{"compound": "amorphous Ge30Te40Se30 (at.%)", "method": "r2SCAN+rVV10", "remark": "a learned potential made the glass; this method failed its lab check; its conductivities tend to be low", "Allen-Feldman thermal conductivity at 600 K [W/m·K]": 0.129}
{"compound": "amorphous Sn78Ga13Zn9 oxide", "method": "r2SCAN+rVV10", "remark": "a learned potential made the glass; this method failed its lab check; its conductivities tend to be low", "Allen-Feldman thermal conductivity at 600 K [W/m·K]": 0.945}
{"compound": "amorphous Si80Ca20 oxide", "method": "r2SCAN+rVV10", "remark": "a learned potential made the glass; this method failed its lab check; its conductivities tend to be low", "Allen-Feldman thermal conductivity at 100 K [W/m·K]": 0.435, "Allen-Feldman thermal conductivity at 150 K [W/m·K]": 0.594, "Allen-Feldman thermal conductivity at 200 K [W/m·K]": 0.703, "Allen-Feldman thermal conductivity at 250 K [W/m·K]": 0.781, "Allen-Feldman thermal conductivity at 400 K [W/m·K]": 0.923, "Allen-Feldman thermal conductivity at 500 K [W/m·K]": 0.975}
{"compound": "amorphous Sb27In9Se54S10", "method": "r2SCAN+rVV10", "remark": "a learned potential made the glass; this method failed its lab check; its conductivities tend to be low", "Allen-Feldman thermal conductivity at 600 K [W/m·K]": 0.174}
{"compound": "amorphous (ZnO)0.592(In2O3)0.183(WO3)0.225", "method": "r2SCAN+rVV10", "remark": "a learned potential made the glass; this method failed its lab check; its conductivities tend to be low", "Allen-Feldman thermal conductivity at 600 K [W/m·K]": 0.738}
{"compound": "amorphous Nb48Hf30Ta14Ti8 oxide", "method": "r2SCAN+rVV10", "remark": "a learned potential made the glass; this method failed its lab check; its conductivities tend to be low", "Allen-Feldman thermal conductivity at 100 K [W/m·K]": 0.359, "Allen-Feldman thermal conductivity at 150 K [W/m·K]": 0.491, "Allen-Feldman thermal conductivity at 200 K [W/m·K]": 0.589, "Allen-Feldman thermal conductivity at 250 K [W/m·K]": 0.661, "Allen-Feldman thermal conductivity at 400 K [W/m·K]": 0.784, "Allen-Feldman thermal conductivity at 500 K [W/m·K]": 0.825}
{"compound": "amorphous Si70H30 (1.919 g/cm3)", "method": "r2SCAN+rVV10", "remark": "a learned potential made the glass; this method failed its lab check; its conductivities tend to be low", "Allen-Feldman thermal conductivity at 100 K [W/m·K]": 0.300, "Allen-Feldman thermal conductivity at 150 K [W/m·K]": 0.382, "Allen-Feldman thermal conductivity at 200 K [W/m·K]": 0.431, "Allen-Feldman thermal conductivity at 250 K [W/m·K]": 0.462, "Allen-Feldman thermal conductivity at 400 K [W/m·K]": 0.505, "Allen-Feldman thermal conductivity at 500 K [W/m·K]": 0.517}
{"compound": "amorphous Ga30As5S65 (at.%)", "method": "r2SCAN+rVV10", "remark": "a learned potential made the glass; this method failed its lab check; its conductivities tend to be low", "Allen-Feldman thermal conductivity at 600 K [W/m·K]": 0.258}
{"compound": "amorphous (SnO2)0.51(GeO2)0.29(WO3)0.2", "method": "r2SCAN+rVV10", "remark": "a learned potential made the glass; this method failed its lab check; its conductivities tend to be low", "Allen-Feldman thermal conductivity at 600 K [W/m·K]": 0.678}
{"compound": "amorphous C76H14B10 (1.926 g/cm3)", "method": "r2SCAN+rVV10", "remark": "a learned potential made the glass; this method failed its lab check; its conductivities tend to be low", "Allen-Feldman thermal conductivity at 100 K [W/m·K]": 0.431, "Allen-Feldman thermal conductivity at 150 K [W/m·K]": 0.751, "Allen-Feldman thermal conductivity at 200 K [W/m·K]": 1.06, "Allen-Feldman thermal conductivity at 250 K [W/m·K]": 1.33, "Allen-Feldman thermal conductivity at 400 K [W/m·K]": 1.92, "Allen-Feldman thermal conductivity at 500 K [W/m·K]": 2.15}
{"compound": "amorphous Si60H21N19 (2.312 g/cm3)", "method": "r2SCAN+rVV10", "remark": "a learned potential made the glass; this method failed its lab check; its conductivities tend to be low", "Allen-Feldman thermal conductivity at 600 K [W/m·K]": 0.738}
{"compound": "amorphous Sn15Ge35Te35Se15 (at.%)", "method": "r2SCAN+rVV10", "remark": "a learned potential made the glass; this method failed its lab check; its conductivities tend to be low", "Allen-Feldman thermal conductivity at 600 K [W/m·K]": 0.182}
{"compound": "amorphous Si50Te50 (at.%)", "method": "r2SCAN+rVV10", "remark": "a learned potential made the glass; this method failed its lab check; its conductivities tend to be low", "Allen-Feldman thermal conductivity at 100 K [W/m·K]": 0.123, "Allen-Feldman thermal conductivity at 150 K [W/m·K]": 0.134, "Allen-Feldman thermal conductivity at 200 K [W/m·K]": 0.140, "Allen-Feldman thermal conductivity at 250 K [W/m·K]": 0.143, "Allen-Feldman thermal conductivity at 400 K [W/m·K]": 0.147, "Allen-Feldman thermal conductivity at 500 K [W/m·K]": 0.149}
{"compound": "amorphous Ta95Hf5 oxide", "method": "r2SCAN+rVV10", "remark": "a learned potential made the glass; this method failed its lab check; its conductivities tend to be low", "Allen-Feldman thermal conductivity at 600 K [W/m·K]": 0.799}
{"compound": "amorphous Ga22Se78 (at.%)", "method": "r2SCAN+rVV10", "remark": "a learned potential made the glass; this method failed its lab check; its conductivities tend to be low", "Allen-Feldman thermal conductivity at 600 K [W/m·K]": 0.158}
{"compound": "amorphous Ge24Te76 (at.%)", "method": "r2SCAN+rVV10", "remark": "a learned potential made the glass; this method failed its lab check; its conductivities tend to be low", "Allen-Feldman thermal conductivity at 600 K [W/m·K]": 0.124}
{"compound": "amorphous (Al2O3)0.835(SiO2)0.165", "method": "r2SCAN+rVV10", "remark": "a learned potential made the glass; this method failed its lab check; its conductivities tend to be low", "Allen-Feldman thermal conductivity at 600 K [W/m·K]": 1.89}
{"compound": "amorphous (In2O3)0.439(SiO2)0.403(SnO2)0.158", "method": "r2SCAN+rVV10", "remark": "a learned potential made the glass; this method failed its lab check; its conductivities tend to be low", "Allen-Feldman thermal conductivity at 100 K [W/m·K]": 0.374, "Allen-Feldman thermal conductivity at 150 K [W/m·K]": 0.481, "Allen-Feldman thermal conductivity at 200 K [W/m·K]": 0.551, "Allen-Feldman thermal conductivity at 250 K [W/m·K]": 0.599, "Allen-Feldman thermal conductivity at 400 K [W/m·K]": 0.676, "Allen-Feldman thermal conductivity at 500 K [W/m·K]": 0.700}
{"compound": "amorphous Ge43Te57 (at.%)", "method": "r2SCAN+rVV10", "remark": "a learned potential made the glass; this method failed its lab check; its conductivities tend to be low", "Allen-Feldman thermal conductivity at 600 K [W/m·K]": 0.154}
{"compound": "amorphous Al68Hf32 oxide", "method": "r2SCAN+rVV10", "remark": "a learned potential made the glass; this method failed its lab check; its conductivities tend to be low", "Allen-Feldman thermal conductivity at 600 K [W/m·K]": 1.26}
{"compound": "amorphous Ga2O3–In2O3 (62 mol% Ga2O3, 38 mol% In2O3)", "method": "r2SCAN+rVV10", "remark": "a learned potential made the glass; this method failed its lab check; its conductivities tend to be low", "Allen-Feldman thermal conductivity at 100 K [W/m·K]": 0.454, "Allen-Feldman thermal conductivity at 150 K [W/m·K]": 0.597, "Allen-Feldman thermal conductivity at 200 K [W/m·K]": 0.694, "Allen-Feldman thermal conductivity at 250 K [W/m·K]": 0.761, "Allen-Feldman thermal conductivity at 400 K [W/m·K]": 0.865, "Allen-Feldman thermal conductivity at 500 K [W/m·K]": 0.897}
{"compound": "amorphous C63Si32H5 (2.841 g/cm3)", "method": "r2SCAN+rVV10", "remark": "a learned potential made the glass; this method failed its lab check; its conductivities tend to be low", "Allen-Feldman thermal conductivity at 600 K [W/m·K]": 1.54}
{"compound": "amorphous (ZnO)0.611(In2O3)0.198(MgO)0.192", "method": "r2SCAN+rVV10", "remark": "a learned potential made the glass; this method failed its lab check; its conductivities tend to be low", "Allen-Feldman thermal conductivity at 100 K [W/m·K]": 0.435, "Allen-Feldman thermal conductivity at 150 K [W/m·K]": 0.568, "Allen-Feldman thermal conductivity at 200 K [W/m·K]": 0.659, "Allen-Feldman thermal conductivity at 250 K [W/m·K]": 0.721, "Allen-Feldman thermal conductivity at 400 K [W/m·K]": 0.814, "Allen-Feldman thermal conductivity at 500 K [W/m·K]": 0.841}
{"compound": "amorphous Si59Al31Ca10 oxide", "method": "r2SCAN+rVV10", "remark": "a learned potential made the glass; this method failed its lab check; its conductivities tend to be low", "Allen-Feldman thermal conductivity at 600 K [W/m·K]": 1.06}